{"formula": "sodium aluminum tungstate", "sg": "#164", "case": "in the InAlW2O8 lattice", "xc": "HSE06", "strong optical absorption onset E_onset at 10 μm⁻¹ [eV]": 6.429, "R(589 nm) [%]": 6.868, "index of refraction at 589 nm": 1.710, "imaginary refractive index (589 nm)": 0.000, "index of refraction at 193 nm": 2.543, "imaginary refractive index (193 nm)": 0.123, "lab value": "unstrained NaAlW2O8 (orthorhombic): refractive index 1.658 (at 589 nm, least principal value)"}
{"formula": "ScB3N4", "sg": "#215", "case": "ordered variant in P-43m", "xc": "PBEsol", "strong optical absorption onset E_onset at 10 μm⁻¹ [eV]": 3.558, "R(589 nm) [%]": 21.25, "index of refraction at 589 nm": 2.711, "imaginary refractive index (589 nm)": 0.000, "index of refraction at 193 nm": 2.563, "imaginary refractive index (193 nm)": 0.994}
{"formula": "cubic perovskite potassium cadmium fluoride", "xc": "HSE06", "strong optical absorption onset E_onset at 10 μm⁻¹ [eV]": 7.107, "R(589 nm) [%]": 2.851, "index of refraction at 589 nm": 1.406, "imaginary refractive index (589 nm)": 0.000, "index of refraction at 193 nm": 1.559, "imaginary refractive index (193 nm)": 0.000, "lab value": "KCdF3 (Pnma): refractive index 1.46 (at 589 nm)"}
{"formula": "calcium hexafluorosilicate", "sg": "#148", "case": "+2% strain along [0001], no Poisson relaxation", "xc": "PBE0", "strong optical absorption onset E_onset at 10 μm⁻¹ [eV]": 11.38, "R(589 nm) [%]": 2.067, "index of refraction at 589 nm": 1.336, "imaginary refractive index (589 nm)": 0.000, "index of refraction at 193 nm": 1.375, "imaginary refractive index (193 nm)": 0.000}